4-atom Cu cluster on the bare RuAl(110) surface, most favorable adsorption geometry found, cluster unreacted with the surface by RPBE (remark: the same calculation in r2SCAN+rVV10 missed its lab check) → average adatom–adatom binding energy per atom of the cluster, isolated-adatom reference (positive = attractive) 0.20 eV, E_detach (one atom to an isolated adatom) 0.37 eV, ΔE per atom relative to bulk metal 0.16 eV, binding energy per atom relative to free atoms (positive = bound) 2.88 eV, E_2 + E_2 − E_N (adsorbed clusters, N the total number of atoms) 0.33 eV
Si0.5Ge0.5(100) with each Si–Ge dimer capped by OH at Si and H at Ge, alternating sides along the row, etch step (*Ge)(*GeH)(*Si)Si(OH) + HBr(g) → (*Ge)(*GeH)SiBr(OH) + *SiH (HBr breaking the Si-Si back bond), initial coordination shell of Si: O at 1.66 Å, Si at 2.36 Å, two Ge at 2.40 and 2.47 Å, rupture of the 2.36 Å bond, supercell area 1.22 nm² by r²SCAN+rVV10 (remark: one random arrangement of the alloy; other bonds change too) → r(Si–Br) (newly formed bond, product) 2.33 angstrom, r(Si–H) (newly formed bond, product) 1.50 angstrom
glassy In2O3, O atom (bonded to 4 In; 3.09 Å from the defect) at interstitial H (charge -1; as a hydroxyl; nearest metals In at 2.6 Å, In at 2.7 Å, In at 2.8 Å, In at 2.9 Å and In at 2.9 Å) by r²SCAN (remark: such values missed their lab check; a learned potential made the glass; it may ionize in a larger cell; metals trap two of the electrons, and in HSE06 such forms are almost never as stable as charge +1; includes a lasting rearrangement of the glass) → ¹⁷O quadrupole coupling C_Q (eQV_zz/h) 3.42 MHz, EFG asymmetry parameter η 0.75
Si-Br hydrolysis (aq., HF-assisted, Si(SiH3)3-Br cluster for post-halogen-etch Si), 1 M etchant, 3 more waters treated explicitly, associative channel by ωB97M-V/C-PCM//B3LYP-D4 (remark: this method missed its lab check; no saddle was found, so a constrained structure stands in for it) → relative Gibbs energy of TS1 (Si-O formation, 25 °C, separated reactants taken as zero) 45.1 kJ mol⁻¹
the reaction OH* → H* + O* on Ru(10-15) by harmonic transition-state theory on RPBE//rev-vdW-DF2 → log10 k_fwd (s⁻¹) at 200 °C 4.0, log10 k_fwd (s⁻¹) at 300 °C 5.6, log10 k_fwd (s⁻¹) at 400 °C 6.7, lg(k_rev/s⁻¹) at 300 °C, site-normalised, unit coverages 2.0
amorphous InGaZnO4 generated with a cooling rate of 3 K/ps, mean spectrum of 8 random O atoms, melt-quench model no. 4, without defects, 1 eV smearing, energy calibration from the experimental ZnO peak position by r²SCAN with a full core hole (remark: not checked against measurements; a learned potential made the glass) → X-ray absorption cross section at the single peak of the oxygen K edge 0.99 Mb
(101)-oriented α-cristobalite SiO2 with a single-silanol surface concentration of 4.9 × 10¹⁴ cm⁻², O atom (in C6H20HfLaN3O2; bonded to 2 H and La; donating an H bond to O) of the adsorbed product of the step La-O-H* + Hf(NMe2)4 → La-O-Hf(NMe2)3* + HNMe2 (earlier: LaCp3 binds at O-H and loses Cp as CpH, then H2O replaces the grafted group's Cp with OH, releasing CpH (twice)), adsorption density 0.61 nm⁻² by r²SCAN on r²SCAN+rVV10 geometries (remark: the product may have lower forms) → ground-state q_Bader(O) -1.31 e
amorphous Ga-Zn oxide (Ga:Zn = 2:1), H atom (neighbours Zn at 1.71 Å (which has 4 O), Ga at 1.91 Å (5 O); nearest O at 2.35 and 2.36 Å) with the most spin in its sphere at interstitial H (charge 0; as H on metal; nearest metals Zn at 1.7 Å, Ga at 1.9 Å, Ga at 2.6 Å, Zn at 2.8 Å and Ga at 3.4 Å) by HSE06 on r²SCAN geometries (remark: a learned potential made the glass; the structure isn't a minimum in HSE06; this form is never the stable one in HSE06) → N_s↑ − N_s↓ in the atom's PAW sphere 0.259 electrons
gaseous PH2(NMe2), name: (dimethylamino)phosphine by ωB97M-V//ωB97X-D3(BJ) → energy change on structural relaxation of the cation after vertical ionization -0.88 eV
amorphous oxide with a metal composition of In:Ga:Zn = 1:1:2, O atom (bonded to 2 In and 1 Ga; 3.12 Å from the defect) at an O vacancy (charge 0; the missing O was bonded to 2 Ga and 1 Zn; nearest metals Ga at 1.6 Å, Ga at 1.6 Å, Zn at 2.4 Å, Zn at 3.2 Å and Zn at 3.6 Å) by HSE06 on r²SCAN geometries (remark: such values missed their lab check; a learned potential made the glass) → ¹⁷O quadrupole coupling C_Q (eQV_zz/h) 5.85 MHz
bare anatase TiO2(101), Mo atom (in F5Mo; bonded to 5 F, and to O of the surface) of reacted MoF6 (split into F5Mo (on O and Ti) and F (on Ti)), coverage 0.86 per nm² by r²SCAN+rVV10 (remark: other products may be lower) → minimum bond distance r_min(Mo–F) 1.81 angstrom, longest Mo-F bond distance 1.98 angstrom, molybdenum–oxygen bond distance to the surface 1.73 angstrom, vertical distance above the highest heavy atom of the adsorbate-free surface 1.9 angstrom
benzene adsorbed on Si(100)-(2×1), with one H on each dimer atom, molecularly adsorbed at 0.85 per nm² by r²SCAN+rVV10 → shortest non-bonded adsorbate C to surface H distance 2.83 angstrom